First-principles data

crystal, symmetry, case, functional, result
trigonal ordered In₀.₅Ga₀.₅N, "P3m1, #156", uniaxial [11̄00] strain of -1.2%, GGA-PBE, "energy relative to the unstrained cell 1.211 meV/atom; uniaxial stress, positive in tension -2.229 GPa"
CsO3Cl, R3m, +0.75% biaxial strain in the (11-20) plane, PBE+D3(BJ), "energy relative to the unstrained cell 0.214 meV/atom; mean in-plane stress, positive in tension 0.220 GPa"
rhombohedral GaIn₂ScO₆, "R3, #146", "+2% uniaxial deformation along [11̄00], cell otherwise fixed", GGA-PBEsol, "energy relative to the unstrained cell 4.077 meV/atom; uniaxial stress, positive in tension 6.007 GPa"
orthorhombic AlBAs₂, "I2₁2₁2₁, #24", uniaxial [001] strain of -3%, MACE-MPA-0 (machine-learned potential), "energy relative to the unstrained cell 3.211 meV/atom; uniaxial stress, positive in tension -1.815 GPa"
demicheleite-(Br) (bismuth thiobromide), -, -1.5% biaxial strain parallel to (100), PET-OMAD-S+D3(BJ) (machine-learned potential), "energy relative to the unstrained cell 2.588 meV/atom; mean in-plane stress, positive in tension -1.161 GPa"
tetragonal ordered InAs₀.₅P₀.₅, "P4̄m2, #115", uniaxial [001] strain of -1%, GFN1-xTB (tight binding), "energy relative to the unstrained cell 0.305 meV/atom; uniaxial stress, positive in tension -0.354 GPa"
hexagonal Cu₉Ni, "P6̄m2, #187", uniaxial [112̄0] strain of -2%, EAM (force field), "energy relative to the unstrained cell 2.253 meV/atom; uniaxial stress, positive in tension -3.212 GPa"
MnBi, P63/mmc, -1.2% biaxial strain in the (0001) plane, SevenNet-l3i5 (machine-learned potential), "energy relative to the unstrained cell 1.593 meV/atom; mean in-plane stress, positive in tension -0.917 GPa"
Sc3TaO7, C2221, -0.8% biaxial strain in the (010) plane, MACE-MPA-0+D3(BJ) (machine-learned potential), "energy relative to the unstrained cell 1.685 meV/atom; mean in-plane stress, positive in tension -2.916 GPa"
Ga2BAs3, P3m1, -1% biaxial strain in the (0001) plane, GGA-PBEsol, "energy relative to the unstrained cell 2.218 meV/atom; mean in-plane stress, positive in tension -1.859 GPa"
SnO2, P63mc, +1.5% biaxial strain in the (0001) plane, DFT-LDA, "energy relative to the unstrained cell 6.275 meV/atom; mean in-plane stress, positive in tension 5.333 GPa"
rhombohedral Ga₂InYO₆, "R3, #146", +1% biaxial strain parallel to (101̄0), SevenNet-0 (machine-learned potential), "energy relative to the unstrained cell 1.623 meV/atom; mean in-plane stress, positive in tension 2.171 GPa"
tetragonal zirconium silicon sulfide (ZrSiS), "P4/nmm, #129", uniaxial [100] strain of +1.6%, r²SCAN, "energy relative to the unstrained cell 3.054 meV/atom; uniaxial stress, positive in tension 3.595 GPa"
wurtzite cadmium(II) sulfide, "P6₃mc, #186", uniaxial [0001] strain of +2.4%, PBE+D3, "energy relative to the unstrained cell 2.708 meV/atom; uniaxial stress, positive in tension 1.587 GPa"
orthorhombic V₂TiHfO₈, "Cmm2, #35", uniaxial [100] strain of +2.4%, MACE-MPA-0 (machine-learned potential), "energy relative to the unstrained cell 4.836 meV/atom; uniaxial stress, positive in tension 5.867 GPa"
Cd2Hg3Se2Te3, Imm2, "+3% biaxial strain in the (001) plane, other dimensions held", GGA-PBE, "energy relative to the unstrained cell 14.85 meV/atom; mean in-plane stress, positive in tension 2.154 GPa"
monoclinic ordered W₀.₇₅Mo₀.₂₅O₃, "Cm, #8", "+2.4% uniaxial deformation along [100], cell otherwise fixed", GGA-PBEsol, "energy relative to the unstrained cell 5.480 meV/atom; uniaxial stress, positive in tension 5.428 GPa"
tetragonal Ni₆FeMn, "P4/mmm, #123", -1.2% biaxial strain parallel to (110), PET-OMat-S (machine-learned potential), "energy relative to the unstrained cell 3.691 meV/atom; mean in-plane stress, positive in tension -4.443 GPa"
trigonal ZnHgCd₂S₄, "P3m1, #156", -1.6% biaxial strain parallel to (0001), PET-OMAD-S (machine-learned potential), "energy relative to the unstrained cell 3.516 meV/atom; mean in-plane stress, positive in tension -1.527 GPa"
SnSb₂S₂Te₂, -, "sheet, in-plane εxx = εyy = +1%", GGA-PBE, "energy relative to the unstrained cell 1.196 meV/atom; mean in-plane stress, positive in tension 0.954 N/m"
A15 V3Si, Pm-3n, "+1% biaxial strain in the (111) plane, other dimensions held", PET-MAD-S 1.6 (machine-learned potential), "energy relative to the unstrained cell 3.215 meV/atom; mean in-plane stress, positive in tension 3.987 GPa"
trigonal MoHf₂N₃, "P3̄m1, #164", "under biaxial strain of +2.4% in the (0001) plane, other dimensions fixed", PET-OMAD-S (machine-learned potential), "energy relative to the unstrained cell 23.93 meV/atom; mean in-plane stress, positive in tension 13.70 GPa"
orthorhombic ordered Mg₀.₈₇₅Zn₀.₁₂₅O, "Cmmm, #65", "-2.25% uniaxial deformation along [100], cell otherwise fixed", rigid-ion Morse (force field), "energy relative to the unstrained cell 4.893 meV/atom; uniaxial stress, positive in tension -7.560 GPa"
monoclinic NbTaSc₂O₈, "P2, #3", uniaxial [001] strain of -1.5%, SevenNet-0 (machine-learned potential), "energy relative to the unstrained cell 1.621 meV/atom; uniaxial stress, positive in tension -2.836 GPa"